DFT results

We ran r2SCAN molecular dynamics on the P knock-on in GaP (F-43m) (struck atom bonded to 4 Ga, 15.7 eV transferred, single event, 144 atoms per cell, 0 K, initial momentum ~3° off [110] and 33° off the direction to a bonded atom, P lying 3.9 Å downrange at a lateral offset of 0.2 Å) and found that its potential energy over the perfect crystal's (at 40.01 fs) is 9.69 eV, its potential energy over the perfect crystal's (at 57.92 fs) is 11.35 eV, its potential energy over the perfect crystal's (at 86.61 fs) is 11.48 eV, its potential energy over the perfect crystal's (at 133.57 fs) is 12.54 eV, its potential energy over the perfect crystal's (at 192.74 fs) is 10.50 eV and its potential energy over the perfect crystal's (at 291.88 fs) is 10.67 eV. We ran r2SCAN molecular dynamics on a recoiling W atom in WS2 (2H polytype, bonded to 6 S, 150-atom cell at 0 K, at r2SCAN+rVV10's lattice, kicked along [-1 0.5 0.5 0.29], 24° from pointing at a bonded neighbour, on a line that passes 1.0 Å from the S atom 2.2 Å ahead, one trajectory after a recoil of 20.6 eV) and found that its potential energy over the perfect crystal's (at 92.96 fs) is 14.51 eV, its potential energy over the perfect crystal's (at 141.52 fs) is 17.03 eV, its potential energy over the perfect crystal's (at 210.48 fs) is 15.41 eV, its potential energy over the perfect crystal's (at 313.69 fs) is 14.75 eV, its potential energy over the perfect crystal's (at 472.55 fs) is 13.94 eV and its potential energy over the perfect crystal's (at 706.11 fs) is 12.97 eV. When the O knock-on in MgO (Fm-3m) (single 81 eV recoil along [0.63 1 -0.58] in a 184-atom cell at 0 K, 6-fold Mg coordination, launched 40° from the vector to a bonded neighbour, initial line of flight passing 0.9 Å from the Mg atom 3.5 Å ahead) is calculated with r2SCAN molecular dynamics, the potential energy over the perfect crystal's (at 28.02 fs) is 37.13 eV, the potential energy over the perfect crystal's (at 41.76 fs) is 48.65 eV, the potential energy over the perfect crystal's (at 61.56 fs) is 51.40 eV, the potential energy over the perfect crystal's (at 93.65 fs) is 45.46 eV, the potential energy over the perfect crystal's (at 138.86 fs) is 35.52 eV and the potential energy over the perfect crystal's (at 209.22 fs) is 28.92 eV. When the Al knock-on in AlSb (F-43m) (144-atom simulation box at 0 K, individual trajectory at recoil energy 15.7 eV, 4 bonded Sb neighbours, impulse along [1 1 0.17] at 28° to the direction towards one of them, Al atom 4.3 Å forward along the recoil axis and 0.5 Å off it) is calculated with PBEsol on r2SCAN geometries (remark: not checked against measurements), the potential energy over the perfect crystal's (at the trajectory's highest frame) is 11.30 eV. When the O knock-on in InGaZnO4 (layered, Ga/Zn-ordered, axes b < a < c, PKA bonded to 2 Ga and 2 Zn, 182-atom supercell, 0 K, recoil along [-0.03 -1 -0.16], 44° from the closest bond direction, impact parameter 0.7 Å to the Ga atom 3.9 Å ahead, single trajectory, recoil energy 17.2 eV) is calculated with RPBE on r2SCAN geometries (remark: not checked against measurements; may be off, as a trajectory didn't conserve energy well; may depend on the k-points and the cell's size), the potential energy over the perfect crystal's (at the trajectory's highest frame) is 12.22 eV. We ran r2SCAN on a recoiling Sb atom in GaSb (F-43m) (bonded to 4 Ga, 144-atom cell at 0 K, kicked about 3° off [100], 52° from pointing at a bonded neighbour, on a line that passes 2.0 Å from the Ga atom 4.7 Å ahead, one trajectory after a recoil of 13.1 eV) (remark: not checked against measurements) and found that its potential energy over the perfect crystal's (at the trajectory's highest frame) is 11.03 eV. When the P knock-on in InP (F-43m) (individual trajectory, 144-atom cell, T = 0 K, struck atom bound to 4 In atoms and given 10.9 eV of kinetic energy, directed about 3° from [100] and 52° from the direction of a bonding partner, In atom 4.5 Å forward along the recoil axis at a lateral offset of 1.9 Å) is calculated with RPBE on r2SCAN geometries (remark: not checked against measurements), the potential energy over the perfect crystal's (at the trajectory's highest frame) is 8.73 eV. When the N knock-on in BN (hexagonal BN structure, bonded to 3 B, 192-atom cell at 0 K, at r2SCAN+rVV10's lattice, kicked about 3° off [0001], 88° from pointing at a bonded neighbour, on a line that passes 0.2 Å from the B atom 3.2 Å ahead, one trajectory after a recoil of 32.6 eV) is calculated with PBEsol on r2SCAN geometries (remark: not checked against measurements), the potential energy over the perfect crystal's (at the trajectory's highest frame) is 22.81 eV.